Calculated properties

## CuIn5Se4S4 (C2)
HSE06 hybrid DFT results
calculated smallest direct gap: 1.52 eV
mass per unit volume: 4.80 g/cc
energy relative to the most stable decomposition products: 13 meV per atom

## RbKSn2O3 (R-3m), (0001) surface
r2SCAN+rVV10 results
ionization potential: 2.81 eV

## Bi6TaO12 (R-3, rhombohedral)
r2SCAN+rVV10 results
difference in %R between polarizations (λ = 1064 nm): 9 points

## BaZnOTe (Cmcm, orthorhombic)
TASK results
calculated TASK band gap indirectness (E_dir − Eg): 0.07 eV

## C12A7 electride (Ca6Al7O16)
r2SCAN meta-GGA results
mass per unit volume: 2.64 g/cc
energy relative to the most stable decomposition products: 0 meV per atom
atomization energy per atom: 6.14 eV per atom
density of states at the Fermi level: 0.07 per eV per atom

## TaMn2B4 (Immm, orthorhombic)
r2SCAN, for the best-conducting or the mean polarisation results
remark: above a zero of ε1 at 0.94 eV that is too damped to count
lowest plasmon energy for the electric field along the most conductive direction or averaged over directions: 23.91 eV

## Sm3Co6Sn5 (Immm, orthorhombic)
r2SCAN meta-GGA results
mean atomic volume: 19.1 Å3/atom

## AgCd2GaS4 (Pmn21, orthorhombic)
Boltzmann equation in r2SCAN results
proportion of κL due to wave-like phonon tunnelling at 300 K (Boltzmann equation, r2SCAN): 5.36 %
κph anisotropy ratio (max/min, 300 K, r2SCAN-BTE): 1.12
worst-direction phonon thermal conductivity kph at 300 K (Boltzmann transport, r2SCAN): 1.81 W/(m K)
average frequency-normalised phonon linewidth at 300 K (Boltzmann transport, r2SCAN): 2.21 %
average κL (r2SCAN, 300 K): 1.93 W/(m K)

## SrAlGe (P-6m2, hexagonal)
r2SCAN meta-GGA results
transport spin polarisation Pt (negative for minority spin): 0.00 %
smallest principal value of the plasma frequency tensor: 3.40 eV
maximum plasma frequency over all directions: 4.36 eV
ρ0λ: 19.6 10⁻¹⁶ Ω m²
ρ0λ along the optimal transport axis: 17.3 10⁻¹⁶ Ω m²
(ρλ)_max (worst axis): 26.7 10⁻¹⁶ Ω m²

## Sc2TaOs3 (Cmmm, orthorhombic)
r2SCAN meta-GGA results
mean atomic volume: 16.2 Å3/atom

## Sr3Pt4Cd7 (Immm, orthorhombic)
r2SCAN meta-GGA results
mass per unit volume: 9.29 g/cc
energy relative to the most stable decomposition products: 43 meV per atom
atomization energy per atom: 3.10 eV per atom
density of states at the Fermi level: 0.41 per eV per atom

## calcite-type FeBO3 (R-3c, rhombohedral)
r2SCAN+U, with HSE06's ε∞ results
max. Gamma-point phonon frequency (incl. LO/TO splitting): 1377 cm^-1

## Si5O(PO4)6 (R-3, rhombohedral)
r2SCAN+rVV10 results
mass per unit volume: 2.82 g/cc
energy relative to the most stable decomposition products: -4 meV per atom
atomization energy per atom: 5.88 eV per atom

## ilmenite-type ZnGeO3, temperature: 300
Boltzmann equation in the hybrid HSE06 results
average κL at 300 K (HSE06, BTE): 8.87 W/(m K)
smallest principal value of the HSE06 BTE lattice thermal conductivity tensor at 300 K: 6.43 W/(m K)
κL,max/κL,min at 300 K (HSE06, BTE): 1.57
average phonon linewidth as a percentage of frequency at 300 K from a BTE calculation at the HSE06 level: 1.86 %
off-diagonal share of the lattice thermal conductivity at 300 K in an HSE06 BTE calculation: 4.28 %

## YCr(BO3)2 (R-3, rhombohedral)
PBEsol, on the structure from r2SCAN+U, of the electrons alone, at long wavelengths results
refractive index n (PBEsol): 2.054
PBEsol birefringence: 0.158

## (01-1)-oriented Au2SiF8 surface (P-1, triclinic)
r2SCAN+rVV10 results
ionization potential: 9.01 eV

## MgSb2Te4 (R-3m)
r2SCAN+rVV10 results
maximum directional lattice thermal conductivity at 300 K from the Boltzmann transport equation with r2SCAN: 1.91 W/(m K)

## TmCo2Ga3 (Cmcm), (130) surface
r2SCAN meta-GGA results
WF: 4.12 eV

## CaPb3Se4 (Pm-3m, cubic)
r2SCAN+rVV10 results
enthalpy of formation: -1.07 eV per atom

## GdRu3B2 (P6/mmm, hexagonal)
r2SCAN meta-GGA results
mass per unit volume: 10.14 g/cc
energy relative to the most stable decomposition products: 6 meV per atom
atomization energy per atom: 6.37 eV per atom
density of states at the Fermi level: 0.62 per eV per atom

## NaLa2TaO6 (P21/c)
HSE06 hybrid DFT results
calculated bandgap: 5.70 eV

## Ca9Fe2N8 (C2/m)
r2SCAN meta-GGA results
largest local moment: 1.60 Bohr magnetons
magnetization: 0.00 T
E(lowest non-FM order) − E(FM): -60 meV per magnetic atom

## ordered Sr0.75Ca0.25O (Cmmm, orthorhombic)
r2SCAN+rVV10 results
magnetic moment: 0.00 Bohr magnetons per atom

## RbScS2 (P63/mmc, hexagonal)
r2SCAN meta-GGA results
maximum directional lattice thermal conductivity at 300 K from the Boltzmann transport equation with r2SCAN: 5.04 W/(m K)

## Ca2Hf7O16 (R-3, rhombohedral), temperature: 300
HSE06 hybrid DFT results
c-axis lattice thermal conductivity at 300 K from the Boltzmann transport equation with HSE06: 4.27 W/(m K)

## tetragonal Mn2B
r2SCAN+DMFT at 600 K with a fixed double counting, paramagnetic, with an assumed rate for phonons results
remark: with mostly assumed scattering
DMFT-calculated specific electrical resistance at 600 K: 37 micro-ohm cm

## Sr2AlGe3 (Pnma)
r2SCAN meta-GGA results
enthalpy of formation: -0.58 eV per atom

## Cu2AlBS4 (I-4, tetragonal)
a learned potential, at 300 K with vibrations, on a structure that the potential relaxed and DFT didn't results
volume at 300 K from a machine-learned potential including vibrational effects: 16.34 Å3/atom

## Bi2O2S (Pnnm, orthorhombic)
r2SCAN+rVV10 results
bulk modulus B0: 67 GPa

## (113)-oriented LaHfPd6 surface (P4/mmm, tetragonal)
r2SCAN meta-GGA results
WF: 3.88 eV

## TbMgPd (P-62m, hexagonal)
r2SCAN meta-GGA results
remark: 4f moments left out
magnetic moment: 0.00 Bohr magnetons per atom

## Pb2HfZrO6 (R3, rhombohedral), carriers: holes
HSE06 with spin-orbit coupling where it matters, averaged at 300 K results
average effective mass of holes with the HSE06 hybrid functional: 0.90 m0